[DD-RSH-CAM] magnesium aluminum oxide spinel, Rh_Al center (remark: this charge state isn't settled): Rh–O nearest-neighbour bond length for charge 0 = 2.01 Å, off-centre displacement of the Rh atom at charge 0 = 0.00 Å, Rh–O nearest-neighbour bond length for charge -1 = 2.07 Å, off-centre displacement of the Rh atom at charge -1 = 0.00 Å, Rh–O nearest-neighbour bond length for charge -2 = 2.09 Å, off-centre displacement of the Rh atom at charge -2 = 0.01 Å
[DD-RSH-CAM] WO3 (tungsten(VI) oxide) (P21/c, no. 14), Rh_W center: Rh–O nearest-neighbour bond length for charge +2 = 1.78 Å, off-centre displacement of the Rh atom at charge +2 = 0.25 Å, Rh–O nearest-neighbour bond length for charge +1 = 1.76 Å, off-centre displacement of the Rh atom at charge +1 = 0.25 Å, Rh–O nearest-neighbour bond length for charge 0 = 1.75 Å, off-centre displacement of the Rh atom at charge 0 = 0.27 Å